{"compound": "monoclinic HfO₂", "system": "Ba–F complex (Ba_Hf–F_O), 3-coordinate O site, mean O–Hf bond length 2.08 Å, spin-only moments 1 μB (charge +2) and 0 μB (charge +1)", "method": "HISS", "remark": "such values missed their lab check", "relaxation energy (charge +2, from the geometry of charge +1) [eV]": 1.34, "Huang Rhys factor (charge +2, from the geometry of charge +1)": 45, "effective phonon energy (charge +2, along the +2/+1 configuration coordinate) [meV]": 26, "relaxation energy (charge +1, from the geometry of charge +2) [eV]": 1.60, "Huang Rhys factor (charge +1, from the geometry of charge +2)": 49, "effective phonon energy (charge +1, along the +2/+1 configuration coordinate) [meV]": 29}
{"compound": "InGaZnO₄", "space_group": "P2/m", "system": "F–W complex (F_O–W_In), cation-ordered model, In site with 6 nearest-neighbour O averaging 2.19 Å, O site with 1 Ga and 3 In nearest neighbours averaging 2.15 Å, net spin moment 1 μB for charge +3 and 2 μB for charge +2", "method": "HSE06", "remark": "the pair isn't bound at some charges; such values missed their lab check", "relaxation energy (charge +3, from the geometry of charge +2) [eV]": 1.06, "Huang Rhys factor (charge +3, from the geometry of charge +2)": 39, "effective phonon energy (charge +3, along the +3/+2 configuration coordinate) [meV]": 22, "effective phonon energy (charge +2, along the +3/+2 configuration coordinate) [meV]": 23, "emission width at 0 K (hole capture at charge +2) [eV]": 0.41}
{"compound": "4H-SiC", "system": "complex of a vanadium-for-Si substitution and a vacant Si site, Si(h) and Si(k) sites, total magnetization 1 μ_B (q = 0) and 2 μ_B (q = -1)", "method": "r2SCAN", "remark": "the same atoms are lower as another defect; the spin is unsure; may be a broken-symmetry spin state; such values missed their lab check", "relaxation energy (charge 0, from the geometry of charge -1) [eV]": 0.24, "Huang Rhys factor (charge 0, from the geometry of charge -1)": 3.5, "effective phonon energy (charge 0, along the 0/-1 configuration coordinate) [meV]": 55, "relaxation energy (charge -1, from the geometry of charge 0) [eV]": 0.24, "Huang Rhys factor (charge -1, from the geometry of charge 0)": 3.5, "effective phonon energy (charge -1, along the 0/-1 configuration coordinate) [meV]": 55}
{"compound": "diamond cubic Si", "space_group": "Fd3̄m", "system": "In–Sn complex (In_Si–Sn_Si), total spin moment of 1 μB in the 0 charge state and 0 μB in the -1 charge state", "method": "HSE06", "remark": "the pair isn't bound at some charges; such values missed their lab check", "relaxation energy (charge 0, from the geometry of charge -1) [eV]": 0.13, "Huang Rhys factor (charge 0, from the geometry of charge -1)": 6.1, "effective phonon energy (charge 0, along the 0/-1 configuration coordinate) [meV]": 21, "relaxation energy (charge -1, from the geometry of charge 0) [eV]": 0.16, "Huang Rhys factor (charge -1, from the geometry of charge 0)": 6.3, "effective phonon energy (charge -1, along the 0/-1 configuration coordinate) [meV]": 25}